DFT results

| Formula | Symmetry | System | Functional | Result |
|---|---|---|---|---|
| CsBe4B3O9 | Pnma | hydrogen at an interstitial site | r2SCAN, against HSE06's band edges | donor ionization energy 3.38 eV; deepest defect energy level (above the VBM or below the CBM, whichever is closer) 3.38 eV; acceptor transition level relative to the valence band maximum 3.85 eV; E_f(H_i⁺) at the VBM referenced to H2(g) -1.86 eV |
| vanadium oxide (V2O5) | C2/m | iron on the vanadium site | r2SCAN+rVV10, against HSE06's band edges | donor ionization energy 2.11 eV; acceptor transition level relative to the valence band maximum 2.08 eV; deepest defect energy level (above the VBM or below the CBM, whichever is closer) 1.05 eV; defect emission peak energy 1.29 eV; classical capture barrier 0.52 eV |
| ilmenite-type ZnTiO3 | R-3 | interstitial Ag | r2SCAN, against HSE06's band edges | donor ionization energy 0.65 eV; deepest defect energy level (above the VBM or below the CBM, whichever is closer) 1.66 eV |
| kyanite (Al2SiO5) | P-1 | nitrogen at an interstitial site | r2SCAN, against HSE06's band edges | donor ionization energy 5.43 eV; acceptor transition level relative to the valence band maximum 4.27 eV; deepest defect energy level (above the VBM or below the CBM, whichever is closer) 3.43 eV |
| fergusonite NbLuO4 | C2/c | magnesium at an interstitial site | r2SCAN, against HSE06's band edges | donor ionization energy 0.82 eV; deepest defect energy level (above the VBM or below the CBM, whichever is closer) 1.21 eV |
| Sc2S3 | Fddd | P on S's site | r2SCAN, against HSE06's band edges | donor ionization energy 1.23 eV; deepest defect energy level (above the VBM or below the CBM, whichever is closer) 0.79 eV; acceptor transition level relative to the valence band maximum 0.79 eV; classical capture barrier 0.29 eV; photon energy at the acceptor emission maximum 0.74 eV |
| AlZn2O2N | Cmc21 | chromium on the aluminum site | r2SCAN, against HSE06's band edges | donor ionization energy 0.22 eV; deepest defect energy level (above the VBM or below the CBM, whichever is closer) 1.04 eV |
| tetragonal SiS2 | - | niobium on the silicon site | r2SCAN, against HSE06's band edges | donor ionization energy 2.53 eV; acceptor transition level relative to the valence band maximum 3.02 eV; deepest defect energy level (above the VBM or below the CBM, whichever is closer) 1.68 eV |